Computed values

Compound & Symmetry & Case & Theory & Result \\
\hline
Pb2CaS3 & P-3m1 & - & PET-OMat-S (machine-learned potential) & elastic constant C44 42.33 GPa; Poisson's ratio (Hill average) 0.262; longitudinal speed of sound in a polycrystal 4.004 km/s; transverse speed of sound in a polycrystal 2.275 km/s; elastic Debye temperature 254.3 K \\
hexagonal perovskite Ba5Ta4O15 & - & +2% biaxial strain in the (0001) plane & DFT-r2SCAN & strain normal to the (0001) plane -1.409 % \\
monoclinic Ba2O5I & C2, #5 & - & vdW-DF3-opt1 & calculated band gap 0.0 eV \\
rhombohedral RbH (rubidium hydride) & R3m, #160 & - & DFT-r2SCAN & static dielectric constant 7 \\
rhombohedral Sc2SiS & R-3m, #166 & - & DFT-HSE06 & formation energy -1.4 eV/atom \\
tetragonal LaTiPt2Zn & I-4m2, #119 & +2.25% biaxial strain in the (100) plane & OFR2 & density of states within about 0.2 eV of the Fermi level 0.983 states/eV per atom \\
rhombohedral Sr2SCl2 & R-3m, #166 & - & PET-OMat-S+D3(BJ) (machine-learned potential) & elastic constant C44 10.32 GPa; Poisson's ratio (Hill average) 0.266 \\
rhombohedral ordered Cd0.4Mg0.6S0.2Te0.8 & R3m, #160 & - & DFT-PBEsol & lowest optical phonon at the zone centre (negative if imaginary) 21.82 cm⁻¹ \\